[r2SCAN+rVV10] amorphous SiBCN with 8% H (modelled as Si28B24N54C8H10), reaction B-N + H2 → B-H + H-N of one molecule with one B-N bond, at one 1.46 Å bond picked for a low transition state, with the attacked B bonded to 1 N and 2 C, and the leaving N to 1 B and 2 Si at angles of 98° and 130° to the bond, in the product (remark: the glass is a bond-switching model; the attacked bond doesn't fully break): B–N distance (attacked atom to leaving atom) = 1.62 angstrom, internuclear distance r between the target boron and the molecule's hydrogen atom that attacks it = 1.20 angstrom, distance between the attacking H of the molecule and the transferred H = 2.43 angstrom, distance between the leaving N and the transferred H = 1.03 angstrom